[r²SCAN+rVV10] RbErBeCl6 (P1), no spin: density = 3.24 g/cm³
[r²SCAN+rVV10] MgInAlS4 (#82): density = 2.95 g/cm³, energy above competing phases = 34 meV/atom, cohesive energy = 4.13 eV/atom
[r²SCAN+rVV10] BiSiTe3 (#148): density = 6.12 g/cm³, energy above competing phases = -39 meV/atom, cohesive energy = 3.20 eV/atom
[r2SCAN meta-GGA] δ-NiIn: density = 9.54 g/cm³, energy above competing phases = 106 meV/atom, cohesive energy = 3.64 eV/atom, states at Fermi level = 0.43 per eV per atom
[r²SCAN+rVV10] CsInTe2 (#140): density = 5.35 g/cm³, energy above competing phases = -70 meV/atom, cohesive energy = 3.01 eV/atom
[r2SCAN meta-GGA] TiSe (#194): density = 6.11 g/cm³, energy above competing phases = 64 meV/atom, cohesive energy = 4.82 eV/atom, states at Fermi level = 0.21 per eV per atom
[r2SCAN meta-GGA] YBi3Ge3Se9S3 (#161): density = 5.97 g/cm³, energy above competing phases = 63 meV/atom, cohesive energy = 3.44 eV/atom
[r2SCAN meta-GGA] Cu13Cd2Sn3 (#119): density = 9.14 g/cm³, energy above competing phases = 45 meV/atom, cohesive energy = 3.43 eV/atom, states at Fermi level = 0.32 per eV per atom
[r2SCAN meta-GGA] Ti10O13N3 (#8): density = 4.36 g/cm³, energy above competing phases = 39 meV/atom, cohesive energy = 6.72 eV/atom, states at Fermi level = 0.26 per eV per atom
[r2SCAN meta-GGA] NaLaAl4Si4 (#164): density = 2.93 g/cm³, energy above competing phases = 13 meV/atom, cohesive energy = 4.07 eV/atom, states at Fermi level = 0.18 per eV per atom
[r2SCAN meta-GGA] K20NaGe5O4 (#216): density = 1.66 g/cm³, energy above competing phases = 134 meV/atom, cohesive energy = 2.12 eV/atom, states at Fermi level = 0.26 per eV per atom
[r2SCAN meta-GGA] ScTaCN (#160): density = 9.28 g/cm³, energy above competing phases = 113 meV/atom, cohesive energy = 7.40 eV/atom, states at Fermi level = 0.28 per eV per atom
[r2SCAN meta-GGA] Mg5Ag2Sb4 (I-4): density = 4.66 g/cm³, energy above competing phases = 28 meV/atom, cohesive energy = 2.59 eV/atom
[r²SCAN+rVV10] MoTe3O9 (#148): density = 5.69 g/cm³, energy above competing phases = 14 meV/atom, cohesive energy = 4.41 eV/atom
[r²SCAN+rVV10] BiS2 (C2/m): density = 6.29 g/cm³, energy above competing phases = 10 meV/atom, cohesive energy = 3.24 eV/atom
[r2SCAN meta-GGA] CsAl(CN2)2 (#43): density = 2.43 g/cm³, energy above competing phases = -28 meV/atom, cohesive energy = 5.46 eV/atom
[r²SCAN+U] CaNb2O6 (#147): density = 4.46 g/cm³, energy above competing phases = 36 meV/atom; vs experimental value: CaNb2O6 (orthorhombic, Pbcn): density 4.7 g/cm³ (single crystal, directly measured, not X-ray, direct density measurement)
[r²SCAN+U] RbTl3Cu4O4 (Cm): density = 7.15 g/cm³, energy above competing phases = 13 meV/atom
[r2SCAN meta-GGA] Sc2HfN3 (#164): density = 7.51 g/cm³, energy above competing phases = 13 meV/atom, cohesive energy = 6.95 eV/atom, states at Fermi level = 0.17 per eV per atom
[DFT (PBEsol)] YZrTiN3 (#156): density = 6.43 g/cm³, energy above competing phases = 78 meV/atom, states at Fermi level = 0.33 per eV per atom
[r2SCAN meta-GGA] YZnAl (P63/mmc): density = 4.87 g/cm³, energy above competing phases = 3 meV/atom, cohesive energy = 3.58 eV/atom, states at Fermi level = 0.62 per eV per atom
[r²SCAN+rVV10] PbPtO3 (#148): density = 9.64 g/cm³, cohesive energy = 4.46 eV/atom
[r²SCAN+U] LiCr(TeO3)2 (#122): density = 4.62 g/cm³, energy above competing phases = -12 meV/atom
[r2SCAN meta-GGA] NiGeO4 (#65): density = 6.03 g/cm³, energy above competing phases = 85 meV/atom, cohesive energy = 4.59 eV/atom
[r²SCAN+rVV10] pyrite IrTe2: density = 10.94 g/cm³, energy above competing phases = 79 meV/atom, cohesive energy = 4.46 eV/atom, states at Fermi level = 0.76 per eV per atom; vs experimental value: IrTe2 (P-3m1): density 10.3 g/cm³ (X-ray density)
[r²SCAN+rVV10] BaAg3 (#51): density = 7.53 g/cm³, energy above competing phases = 44 meV/atom, cohesive energy = 3.08 eV/atom, states at Fermi level = 0.44 per eV per atom
[r²SCAN+U] Sm7ScMo6O30 (R-3): density = 6.56 g/cm³, energy above competing phases = 24 meV/atom
[r2SCAN meta-GGA] Ba15SrBi8Al8O48 (#216): density = 7.46 g/cm³, energy above competing phases = 36 meV/atom, cohesive energy = 5.14 eV/atom
[r2SCAN meta-GGA] SrNbO3 (Pnma): density = 5.80 g/cm³, energy above competing phases = -1 meV/atom, cohesive energy = 6.45 eV/atom, states at Fermi level = 0.26 per eV per atom
[r2SCAN meta-GGA] BeBCN3 (#176): density = 2.15 g/cm³, cohesive energy = 6.19 eV/atom
[r2SCAN meta-GGA] LuYGaSbO7 (#15): density = 7.09 g/cm³, energy above competing phases = -13 meV/atom, cohesive energy = 5.89 eV/atom
[r²SCAN+rVV10] MgCd2GeTe2Se2 (P3m1): density = 5.48 g/cm³, energy above competing phases = 129 meV/atom, cohesive energy = 2.94 eV/atom